DFT results

| compound | system | method | remark | shortest Ta–N bond [Å] | longest Ta-N bond distance [Å] | interatomic distance of the Ta-S bond (substrate to adsorbate) [Å] |
|---|---|---|---|---|---|---|
| distorted cubic TaN(100) without adsorbates | surface Ta atom (bonded to 5 N, and to S of the adsorbate; 0.7 Å below the adsorbate-free surface's top heavy atom) beside intact adsorbed H2S, coverage = 0.65/nm2 | r²SCAN+rVV10 | the thin slab distorts; the surface is metastable, as it has a lower form; at best metastable, as a reacted form is lower | 2.20 | 2.27 | 2.63 |